{"compound": "geikielite (MgTiO₃)", "space_group": "R3̄", "system": "Ru-for-Ti substitution (Ru_{Ti}), 1 in 14", "method": "SevenNet-l3i5 (machine-learned potential)", "substitution energy [eV]": 7.24}
{"compound": "Mg₁₄ZrAl", "space_group": "Amm2", "system": "Ag-for-Mg substitution (Ag_{Mg}) (site 5 of 7), 1 in 28", "method": "HSE06", "substitution energy [eV]": -0.40}
{"compound": "Rh₂CoAl₄", "space_group": "P4/mmm", "system": "Ag-for-Rh substitution (Ag_{Rh}) (site 1 of 2), 1 in 8", "method": "MACE-MPA-0 (machine-learned potential)", "substitution energy [eV]": 2.43}
{"compound": "ordered Ge₀.₈₁₂₅Si₀.₁₈₇₅", "space_group": "Cm", "system": "P-for-Si substitution (P_{Si}) (site 2 of 3), 1 in 12", "method": "PET-OMat-S (machine-learned potential)", "substitution energy [eV]": 0.19}
{"compound": "ZrPt₅Sb", "space_group": "P4/mmm", "system": "Hf-for-Zr substitution (Hf_{Zr}), 1 in 4", "method": "HSE06", "substitution energy [eV]": -0.11}
{"compound": "MgCd₇Se₆Te₂", "space_group": "C2", "system": "As-for-Se substitution (As_{Se}) (site 2 of 3), 1 in 18", "method": "r2SCAN+D3(BJ)", "substitution energy [eV]": 2.46}
{"compound": "Nb6SnS8", "space_group": "P-3", "system": "Cl substituting for S (4-fold site), 1 in 24", "method": "HSE06", "substitution energy [eV]": 0.81}
{"compound": "β-Nb₂C", "space_group": "P3̄1m", "system": "Sc-for-Nb substitution (Sc_{Nb}), 1 in 18", "method": "r2SCAN", "substitution energy [eV]": 0.50}
{"compound": "Cu₂ZnGeTe₄", "space_group": "I4̄", "system": "S-for-Te substitution (S_{Te}), 1 in 16", "method": "HSE06", "remark": "doubtful: it includes the strain energy of another functional's geometry", "substitution energy [eV]": -0.22}
{"compound": "Ga7AlP3As5", "space_group": "Cm", "system": "Bi substituting for As (site 4 of 5), 1 in 10", "method": "r2SCAN", "substitution energy [eV]": 1.51}
{"compound": "MgRh₄Zn₂In", "space_group": "P4/mmm", "system": "Au-for-Mg substitution (Au_{Mg}), 1 in 4", "method": "LDA", "remark": "doubtful: it includes the strain energy of another functional's geometry", "substitution energy [eV]": 1.59}
{"compound": "BaIr2B2", "space_group": "I4/mmm", "system": "Cl substituting for B, 1 in 10", "method": "SCAN", "remark": "doubtful: it includes the strain energy of another functional's geometry", "substitution energy [eV]": 0.05}
{"compound": "InGa2As3", "space_group": "Pmm2", "system": "Be substituting for Ga (site 2 of 3), 1 in 8", "method": "PET-OMat-S (machine-learned potential)", "substitution energy [eV]": 0.53}
{"compound": "NbFeIrNi", "space_group": "Pmmm", "system": "Pd-for-Ni substitution (Pd_{Ni}), 1 in 8", "method": "MACE-MPA-0 (machine-learned potential)", "substitution energy [eV]": 0.18}
{"compound": "AlB₂P₃", "space_group": "P6₃mc", "system": "Ga-for-B substitution (Ga_{B}) (site 2 of 2), 1 in 16", "method": "PBEsol", "substitution energy [eV]": 0.42}
{"compound": "LaNi₆Ge₄", "space_group": "P6̄m2", "system": "Zn-for-Ge substitution (Zn_{Ge}) (9-fold site), 1 in 12", "method": "optB88-vdW", "remark": "doubtful: it includes the strain energy of another functional's geometry", "substitution energy [eV]": 0.68}
{"compound": "Pd₅Au₂Cu", "space_group": "I4/mmm", "system": "Ag-for-Pd substitution (Ag_{Pd}) (next to 4 Au and 8 Pd), 1 in 20", "method": "PBEsol", "substitution energy [eV]": 0.04}
{"compound": "L12 VCo₃", "system": "Ru-for-vanadium substitution (Ru_{V}), 1 in 8", "method": "rMS-RPBEl", "substitution energy [eV]": 2.08}
{"compound": "CaSc2Pt3", "space_group": "P4/mmm", "system": "Cd substituting for Ca, 1 in 4", "method": "SCAN+rVV10", "remark": "doubtful: it includes the strain energy of another functional's geometry", "substitution energy [eV]": 1.17}
{"compound": "mitrofanovite Pt₃Te₄", "system": "Ir-for-Pt substitution (Ir_{Pt}) (next to 3 Pt and 3 Te), 1 in 12", "method": "PBEsol", "substitution energy [eV]": 0.87}
{"compound": "WInO₄", "space_group": "P2₁/c", "system": "S-for-O substitution (S_{O}) (2-fold site), 1 in 16", "method": "PBEsol", "substitution energy [eV]": 3.56}
{"compound": "La₃RhIn₃Si₂", "space_group": "P31m", "system": "Sn-for-In substitution (Sn_{In}), 1 in 9", "method": "HSE06", "remark": "doubtful: it includes the strain energy of another functional's geometry", "substitution energy [eV]": 0.10}
{"compound": "CaFeIrP₂", "space_group": "I4̄m2", "system": "Sb-for-P substitution (Sb_{P}), 1 in 10", "method": "r2SCAN+SOC", "remark": "doubtful: the cells may differ in a second way, such as a distortion that only some of them made, so their differences needn't come from the stated change", "substitution energy [eV]": 1.68}
{"compound": "KNaMg2Bi2", "space_group": "P4mm", "system": "Te substituting for Bi (site 1 of 2), 1 in 8", "method": "BLYP", "remark": "doubtful: it includes the strain energy of another functional's geometry", "substitution energy [eV]": -0.40}